DFT results

| Compound | Space group | Case | Functional | Remark | Result |
|---|---|---|---|---|---|
| the reaction PhEt* → cyclo[C(CHCH3)CHCHCHCHCH]* + H* on Mo(111) | - | PhEt: ethylbenzene | r2SCAN+rVV10//rev-vdW-DF2 | not checked against measurements | reaction energy relative to isolated adsorbed species, without coadsorbate interactions -0.59 eV |
| Si-N cleavage by F⁻(aq) + NH4⁺(aq) in Si(NHSiH3)2F-NHSiH3 (SiN cluster model) | - | 3 extra explicit H2O, [preassociated etchant] = 1 M, associative mechanism | B3LYP-D4/C-PCM | this method missed its lab check; ωB97M-V's Si-N barriers are far below those from measured etch rates | ΔG(lower → upper point) at T = 25 °C using the barrier-determining pair from ωB97M-V 54.2 kJ mol⁻¹ |
| fluorine-on-oxygen substitutional defect in amorphous indium-gallium-zinc oxide (In:Ga:Zn molar ratio of 2:3:1) | - | O site, first coordination shell in the undefected structure: 2 Ga (1.85, 2.02 Å) + 1 In (2.09 Å) | HSE06 (relaxed in HSE06) | a learned potential made the glass; not checked against measurements; one site in one model | reaction energy Er for occupying the vacant O site from ½F2 (charge state going from 0 to +1, electron chemical potential at the CBM, negative if downhill) -4.40 eV; reaction energy Er for occupying the vacant O site from ½F2 (charge state going from +2 to +1, electron chemical potential at the CBM, negative if downhill) -4.15 eV |
| cubic Au3Li | Pm-3m | r2SCAN lattice parameters and atomic positions | LAK + Boltzmann transport with a constant relaxation time | the same calculation in r2SCAN missed its lab check on Hall coefficients for a constant mean free path; the mean Hall coefficient's sign depends on the scattering that is assumed | ordinary low-field Hall coefficient RH at 295 K (negative for electrons) 0.787 ×10⁻¹⁰ m³/C |
| a-GaZnO (Ga:Zn = 5:1) | - | Ga atom (bonded to 5 O; 3.94 Å from the defect) at an O vacancy holding one H (charge -1; as H on metal; the missing O was bonded to 2 Ga and 2 Zn; nearest metals Ga at 1.4 Å, Ga at 1.7 Å, Ga at 2.1 Å, Ga at 3.0 Å and Ga at 3.6 Å) | HSE06 on r2SCAN geometries | such values missed their lab check; a learned potential made the glass; metals trap two of the electrons, and in HSE06 such forms are almost never as stable as charge +1; the sign means little, as η is near 1 | C_Q (e²qQ/h) of ⁷¹Ga 14.2 MHz |
| interface-adjacent O vacancy for o-Hf0.5Zr0.5O2(100) on a-SiO2 | - | 1.8 Å into the orthorhombic Hf0.5Zr0.5O2 from interface 2, at a site bonded to 1 Hf + 2 Zr, Fermi level at the VBM of orthorhombic Hf0.5Zr0.5O2, against O2 molecules | DFT (r2SCAN) | one site in one model; not converged with the cell's size; not checked against measurements | defect formation energy in charge state +2 0.37 eV |
| Si(001)-(2×1) with spectator H adatoms and a single C atom in the closest equivalent top-layer site without a direct bond to the reaction site | - | reaction Cl* + H* → HCl(g) (recombinative desorption) at the two atoms of one dimer (Si-Cl and Si-H), 2.36 nm² simulation cell | transition-state theory on RPBE//r2SCAN+rVV10 | r2SCAN+rVV10 missed its lab check on barriers; the products lie above the transition state; the saddle may be that of another motion | log10 of the rate constant in s⁻¹ at 400 °C -4.5; log10 of the rate constant in s⁻¹ at 600 °C -0.3; log10 of the rate constant in s⁻¹ at 800 °C 2.4; log10 of the rate constant in s⁻¹ at 1000 °C 4.2 |
| an antiparallel bilayer of PtS2 in AbC AcB stacking | - | sites lettered from the bottom, anions in capitals, doped by two symmetric gates, carriers at 300 K, atoms held fixed | rev-vdW-DF2 with spin-orbit coupling | not checked against measurements; rough if the carriers fill a light pocket | Fermi level relative to the valence band maximum at a hole density of 3×10¹³ cm⁻² 4 meV; Fermi level relative to the valence band maximum at a hole density of 1×10¹³ cm⁻² 39 meV; Fermi level relative to the valence band maximum at a hole density of 0.3×10¹³ cm⁻² 72 meV; EF − E_CBM at an electron doping of 0.3×10¹³ cm⁻² -58 meV; EF − E_CBM at an electron doping of 1×10¹³ cm⁻² -25 meV; EF − E_CBM at an electron doping of 3×10¹³ cm⁻² 12 meV |
| a-InZnO (In:Zn = 1:1) | - | Zn atom (bonded to 4 O; 3.48 Å from the defect) at an O vacancy holding two H (charge 0; as two H on metals; the missing O was bonded to 4 In; nearest metals In at 2.1 Å, In at 2.1 Å, In at 2.3 Å, In at 2.5 Å and In at 3.5 Å) | DFT (r2SCAN) | such values missed their lab check; a learned potential made the glass; includes a lasting rearrangement of the glass | electric quadrupole interaction constant C_Q(⁶⁷Zn) 19.8 MHz; quadrupole asymmetry parameter η 0.82 |
| cubic NTi | Fm-3m | Ag diffusing by the vacancy mechanism, substitutional on the Ti site, paired with V_Ti | RPBE on r2SCAN geometries | not checked against measurements; activation energies built on it missed their lab check | Em (3D) 3.06 eV; highest saddle-point energy for solute jumps, relative to the most stable solute–vacancy pair 0.44 eV |
| hydroxylated monoclinic ZrO2(-111), with 4.5 bridging OH per nm² | - | O atom (in C3H5O2; bonded to C; accepting 2 H bonds from O) of reacted EtCOOH (split into C3H5O2 (on Zr) and H (on O)), coverage 0.75 per nm² | PBEsol ΔSCF on r2SCAN+rVV10 geometries | its lab check passed, but had no case like this; other products may be lower | O 1s BE (vs. E_vac of the adsorbate-free surface, one-point calibration to experiment) 536.39 eV; EB(O 1s) − EB(substrate O 1s) 1.56 eV |
| charge-compensated Al/Ce co-doped polar orthorhombic Hf0.5Zr0.5O2 (Pca2_1) with Al on 6.25% and Ce on 3.12% of cation sites and vacancies on 1.56% of O sites | - | zero stress, single Zr15Hf14Al2CeO63 SQS cell, homogeneous polarization switching with polar and spacer layers interchanged | HSE06 on r2SCAN+rVV10 geometries | - | calculated VBM–CBM gap (at the transition state) 3.57 eV |
| (100)-oriented Si slab with a 2×1 reconstruction and every dimer atom singly terminated by Cl | - | recoil ejection of Cl from the surface, kick 50° from the outward normal at a random open azimuth to the Cl atom, which has 1 Cl-Si bond to the surface and is outermost, 1.18 nm² cell at 0 K, one trajectory after a recoil of 5.899 eV | r2SCAN molecular dynamics | - | normal kinetic energy of the Cl atom at 16.68 fs 1.35 eV; normal kinetic energy of the Cl atom at 39.2 fs 0.58 eV; normal kinetic energy of the Cl atom at 68.08 fs 0.51 eV; normal kinetic energy of the Cl atom at 99.98 fs 0.49 eV; normal kinetic energy of the Cl atom at 129.4 fs 0.47 eV; normal kinetic energy of the Cl atom at 162.96 fs 0.46 eV |
| a free-standing (111) film of 2 cation layers cut from polar orthorhombic (Pca21) HfO2 | - | polar axis c, with 1 × (OH⁻ added on the positive face and H⁺ added on the negative face) per 45 Å² cell | r2SCAN+rVV10 | not checked against measurements; sensitive to the arrangement of H; the k-mesh can miss a band edge | electron affinity E_vac − EC (bulk EC, surface with positive bound polarization charge) 2.36 eV; electron affinity χ of the negatively poled surface, referenced to the bulk conduction band minimum 1.59 eV |
| Co(CO)3(NO) on bare alpha-Al2O3(0001) | - | adsorbed without dissociation, 0.73/nm² | r2SCAN+rVV10 | not checked against measurements; a bond of the surface opens | electronic adsorption energy ΔE_ads, exothermic negative -1.27 eV |
| amorphous InGaZnO4 | - | Ga atom (bonded to 4 O; 3.63 Å from the defect) at an O vacancy (charge 0; the missing O was bonded to 1 Ga and 3 Zn; nearest metals Ga at 1.5 Å, Zn at 1.5 Å, Zn at 2.6 Å, Zn at 2.7 Å and Ga at 3.6 Å) | DFT (r2SCAN) | such values missed their lab check; a learned potential made the glass | C_Q (e²qQ/h) of ⁷¹Ga -23.7 MHz; quadrupole asymmetry parameter η 0.49 |
| reaction cyclo[CH2CH2CH2CH2CH2]* → cyclo[CH2CH2CH2CH2CH]* + H* on Al-terminated γ-TiAl(110) | - | - | harmonic transition-state theory on RPBE//rev-vdW-DF2 | - | lg(k_rev/s⁻¹) at 300 °C, site-normalised, unit coverages 2.5; log10 of the fraction of gas-phase collisions with the surface that lead to reaction at 300 °C -19.2 |
| amorphous SiO2 with 4.1 OH per nm² | - | reacted NEt3 (turned into C6H16N (with H from the slab, with no bond to the surface)), coverage 0.69 per nm² | r2SCAN on r2SCAN+rVV10 geometries | one small patch, and a learned potential made the glass; the surface is metastable, as it has a lower form; other products may be lower | E_vac(with adsorbate) − E_vac(without adsorbate) -0.56 eV |
| cleavage of the Sn(SH)3–SH bond in gas-phase Sn(SH)4 | - | - | r2SCAN-D4//ωB97X-D3(BJ) | not checked against measurements | energy required to break the bond at T = 0 K 2.72 eV |
| amorphous Si3N4 with 4.3 NH2 and 4.3 NH per nm² | - | reaction N-H* + HfCpCl3 → N-HfCl3* + CpH (HfCpCl3 = trichloro(cyclopentadienyl)hafnium), 1.16 nm² cell | optB88-vdW//r2SCAN+rVV10 | r2SCAN+rVV10 missed its lab check on barriers; its edge-sharing tetrahedra may be unusually reactive; one patch of a glass that a learned potential made; the slab has a lower form | reaction barrier from the adsorbed state 1.60 eV; transition-state energy referenced to the reactants at infinite separation 0.12 eV |
| gas-phase reaction SnMe3Br → SnMe3 + Br | - | - | r2SCAN-D4//PBE0-D3(BJ) | - | bond strength as the dissociation enthalpy at T = 298 K 356.4 kJ mol⁻¹ |
| aqueous-phase [As(C2O4)(OH)(H2O)] | - | seesaw, singlet, ligand bound by 2 carboxyl O; ligand, in any protonation state: oxalate | ωB97M-V/SMD//B3LYP-D4 with 12 explicit outer waters | - | combined IAO charge of all outer-sphere H2O molecules 0.06 e |
| •Si≡O3 defect near the SiO2/Si(110) interface | - | 4.3 Å from interface 2 on the amorphous SiO2 side | hybrid DFT (HSE06) | one site in one model | total spin moment in charge state -1 0.00 μ_B; nearest-neighbour distance of the Si atom (Si–O), q = -1 1.694 Å; IAO partial charge on Si (charge state -1) 0.83 e |
| zinc-blende AsGa | F-43m | (V_As + N_As) complex, q = -1, point group C1 | DFT (r2SCAN) | - | average N–Ga bond length (4 bonds of the defect N, 64-site supercell, single k-point) 2.080 Å; net μ_spin 0 μ_B |
| MnP-type NiSi | Pnma | (V_Si + B_Si) complex, in the energetically most favorable arrangement on its migration route | DFT (r2SCAN) | a rival form or path lies close; not checked against measurements | defect relaxation volume -10.0 Å3 |
| one Sn atom on free-standing monolayer 1T-HfS2 with one S vacancy in the upper face | - | - | r2SCAN+rVV10 | not checked against measurements; assumes that the spin changes freely | ΔE‡ for downward passage through the sheet, relative to the landing site on the upper face 3.95 eV; permeation barrier through the sheet from the lower side, relative to the adsorption site where the atom lands 2.59 eV |
| Rh | Fm-3m | Au migration by the vacancy mechanism, path: the lowest for long-range travel, on Rh's site, paired with a vacancy of Rh | RPBE | the same calculation in PBEsol missed its lab check | volume of migration, defined as +∂Em/∂p 3.1 Å3; strain derivative of the migration barrier for biaxial strain in the (111) plane (tensile positive), minimum over orientations -86 meV/%; strain derivative of the migration barrier for biaxial strain in the (111) plane (tensile positive), maximum over orientations -53 meV/%; minimum strain derivative of the migration barrier over orientations, uniaxial stress along [100] (tensile strain positive) -122 meV/%; maximum strain derivative of the migration barrier over orientations, uniaxial stress along [100] (tensile strain positive) 39 meV/% |
| amorphous indium gallium zinc oxide with an atomic ratio of In:Ga:Zn = 2:1:1 | - | Zn atom (neighbours O at 1.95, 1.99, 2.03 and 2.46 Å; H at 1.70 Å; nearest metal Zn at 2.92 Å; 1.7 Å from the defect) at an O vacancy holding one H (charge +1; as H on metal; the missing O was bonded to 1 In, 1 Ga and 2 Zn; nearest metals In at 1.9 Å, Zn at 2.0 Å, Zn at 2.1 Å, Ga at 2.2 Å and Ga at 3.6 Å) | DFT (r2SCAN) | such values missed their lab check; a learned potential made the glass | electric quadrupole interaction constant C_Q(⁶⁷Zn) -22.9 MHz; quadrupole asymmetry parameter η 0.76 |
| antipolar orthorhombic (Pbca) ZrO2 with Si on 9.38% of the cation sites | - | stress-free, one quasi-random Zr29Si3O64 cell | DFT (LDA) | not checked against measurements | shortest axis of the pseudocubic unit cell 4.961 Å; pseudocubic lattice parameter bpc, with apc ≤ bpc ≤ cpc 5.035 Å; longest pseudocubic lattice constant 5.154 Å |
| tetragonal Al2Cu | I4/mcm | substitutional Al on the Cu sublattice paired with a single Cu vacancy | DFT-PBEsol | the same calculation in r2SCAN missed its lab check on diffusion in compounds | E_f,eff (300 °C, stoichiometric composition) 1.45 eV |
| the gas-phase dissociative ionization e⁻ + AlBr3 → AlBr2 + Br⁺ + 2 e⁻ | - | - | ωB97M-V//ωB97X-D3(BJ) | not checked against measurements | 0 K thermochemical threshold energy 15.88 eV |
| amorphous indium gallium zinc oxide with an atomic ratio of In:Ga:Zn = 10:1:1 | - | O atom (bonded to 3 In at 2.04 to 2.15 Å), defect-free quenched configuration #1 | r2SCAN with semicore states | such values missed their lab check; a learned potential made the glass | ¹⁷O quadrupolar coupling constant C_Q 4.47 MHz |